{"compound": "Tl5Ti2Cl12", "space_group": "C2", "method": "r2SCAN+U+rVV10", "E_form [eV per atom]": -1.41}
{"compound": "ScMgAuIn", "space_group": "F-43m", "method": "r²SCAN", "E_form [eV per atom]": -0.57}
{"compound": "CdMn5Br12", "space_group": "No. 12", "method": "r2SCAN+U+rVV10", "E_form [eV per atom]": -1.22}
{"compound": "Ba2Cu3RhF12", "space_group": "No. 166", "method": "r2SCAN+U", "E_form [eV per atom]": -2.52}